Simulation summary

Q: What does r2SCAN on HSE06 geometries give for the (As_{N} + Mn_{Ga}) complex in GaN (charge -1, spin 5/2, about C3v symmetry, nucleus: Ga with 4 N at 1.90 to 1.96 Å, 3.23 Å from the atom with the most spin, mean of 6 alike)?
A: The ⁶⁹Ga quadrupolar coupling constant CQ is -15.0 MHz and the spin-up minus spin-down electron count in the atom's Voronoi cell is 0.011 electrons.